First-principles data

Compound & Space group & Functional & Least direct gap by evGW0 [eV] \\
\hline
RbBaNbO4 & P212121 & evGW0 from r2SCAN & 6.94 \\